Simulation summary

Task: estimate the r²SCAN result for As_{Si}-Sn_{Si} in α-quartz silica (charge state +1) (remark: such values missed their lab check).
Answer: initial-state ΔEB(O 1s), defective minus perfect crystal, for a single atom 3.1 Å from the defect centre (lower signed value of 2 site types there) 0.97 eV, initial-state O 1s core-level shift (CLS, binding-energy scale) from pristine bulk for one atom in the shell 3.1 Å from the defect center, higher in value of the shell's 2 site classes 1.07 eV, initial-state ΔBE(Si 2p) vs. defect-free crystal (single atom at r = 3.5 Å from defect center) 1.24 eV, initial-state ΔBE(Si 2p) vs. defect-free crystal (single atom at r = 3.6 Å from defect center) 0.60 eV, initial-state ΔBE(Si 2p) vs. defect-free crystal (single atom at r = 3.9 Å from defect center) 1.21 eV and initial-state ΔBE(Si 2p) vs. defect-free crystal (single atom at r = 4.0 Å from defect center) 0.54 eV

Q: What does r²SCAN give for Sn_{Hf}-V_{O} in monoclinic hafnium oxide (q = +2, 3-fold coordinated O site, host O–Hf bond lengths 2.04–2.14 Å) (remark: such values missed their lab check)?
A: The initial-state ΔBE(O 1s) vs. defect-free crystal (single atom at r = 3.2 Å from defect center) is 0.69 eV, the initial-state ΔBE(O 1s) vs. defect-free crystal (single atom at r = 3.3 Å from defect center) is 0.49 eV, the initial-state ΔBE(O 1s) vs. defect-free crystal (single atom at r = 3.4 Å from defect center) is 0.39 eV, the initial-state ΔEB(O 1s), defective minus perfect crystal, for a single atom 3.5 Å from the defect centre (lower signed value of 2 site types there) is 0.52 eV, the initial-state O 1s core-level shift (CLS, binding-energy scale) from pristine bulk for one atom in the shell 3.5 Å from the defect center, higher in value of the shell's 2 site classes is 0.74 eV and the initial-state ΔBE(O 1s) vs. defect-free crystal (single atom at r = 3.7 Å from defect center) is 0.41 eV.

Q: What does r²SCAN give for a Pb_{Al} center in sapphire (alumina) (charge state -1) (remark: such values missed their lab check)?
A: The initial-state O 1s core-level binding-energy shift relative to the perfect crystal, averaged over 3 atoms 2.2 Å from the defect center is -1.16 eV, the initial-state O 1s core-level binding-energy shift relative to the perfect crystal, averaged over 3 atoms 2.5 Å from the defect center is -0.90 eV, the initial-state O 1s core-level binding-energy shift relative to the perfect crystal, averaged over 3 atoms 3.0 Å from the defect center is -0.14 eV and the initial-state O 1s core-level binding-energy shift relative to the perfect crystal, averaged over 2 atoms 4.3 Å from the defect center is -0.77 eV.